First-principles data

CSe2 (space group Cmce), 2 GPa; PBEsol (remark: doubtful: it includes the strain energy of another functional's geometry); enthalpy relative to the P42/mnm structure: -33.74 meV/atom